{"compound": "GaRh₅Zr₂", "space_group": "Pbam, #55", "method": "DFT (r2SCAN)", "formation energy [eV/atom]": -0.90}
{"compound": "Sn₄Zn₂Sr₃", "space_group": "C2/m, #12", "method": "DFT (r2SCAN)", "field gradient Vzz (Zn) [×10²¹ V/m²]": 6.93, "field gradient's asymmetry (Zn)": 0.22, "quadrupole coupling size (Zn) [MHz]": 20.4, "highest NQR line (Zn) [MHz]": 6.07}